Neutral La_Ag in AgLa3Pd2 (R-3c) (simulation box of 24 atoms) was studied in DFT-PBEsol, where its density of states within about 0.4 eV of the Fermi level equals 0.957 states/eV per atom.
Lu_Hf in HfSe2TaTe2 (P2/m) (sublattice concentration 1/4) was studied in HSE06+D3(BJ), where its density of states within about 0.4 eV of the Fermi level equals 0.314 states/eV per atom.
Within DFT (r2SCAN), Co_Pd in BaPdZn2 (Cmcm) (sublattice concentration 1/8) is found to have a density of states within about 0.4 eV of the Fermi level of 0.508 states/eV per atom.
Neutral V_Ag (site 2 of 3) in Ag4Ba2InSn3 (P-4m2) (simulation box of 30 atoms) was studied in optB88-vdW, where its density of states within about 0.4 eV of the Fermi level equals 0.545 states/eV per atom.